Calculated properties

## BaW2O4 (I41/amd)
r²SCAN results
D(E) averaged from about 0.4 eV below to about 0.4 eV above EF: 0.723 states/eV per atom

## In5AlN3As3 (P3m1)
LDA results
D(E) averaged from about 0.4 eV below to about 0.4 eV above EF: 0.103 states/eV per atom

## Ti3O (R32), under an applied pressure of 8 GPa
GFN1-xTB (tight binding) results
D(E) averaged from about 0.4 eV below to about 0.4 eV above EF: 2.899 states/eV per atom

## Ta3MoN2 (P-3m1), P-3m1 site ordering, fraction of unlike pairs = 25%
PBEsol results
D(E) averaged from about 0.4 eV below to about 0.4 eV above EF: 0.520 states/eV per atom
isotropic shear modulus μ (Hill approximation): 111.6 GPa
polycrystalline Young's modulus (Hill): 296.4 GPa
maximum phonon frequency at Γ (simulation cell): 568.7 cm^-1
E − E(P3m1 ordering): 1.253 meV atom⁻¹
Poisson's ratio (Voigt–Reuss–Hill average): 0.327

## Ga2SbPAs2 (P3m1)
LDA results
D(E) averaged from about 0.4 eV below to about 0.4 eV above EF: 0.259 states/eV per atom

## Pt4Se7Te (P3m1)
r2SCAN+SOC results
D(E) averaged from about 0.4 eV below to about 0.4 eV above EF: 0.268 states/eV per atom

## ScSb2 (P4/nmm), on the lattice of USb2
r²SCAN results
D(E) averaged from about 0.4 eV below to about 0.4 eV above EF: 0.730 states/eV per atom

## HfNb3O8 (R-3m), +2% equibiaxial strain in (0001), other strain components zero
PBEsol results
D(E) averaged from about 0.4 eV below to about 0.4 eV above EF: 0.652 states/eV per atom
strain energy per atom: 15.24 meV atom⁻¹
average in-plane stress (tensile positive): 11.40 GPa